Computed values

Compound; Symmetry; System; Method; Volume [Å³ per atom]
KTlBr2; P4/mmm; -; LDA; 33
K2PbGeBr6; R3; at p = 6 GPa; PET-MAD-S 1.6 (machine-learned potential); 28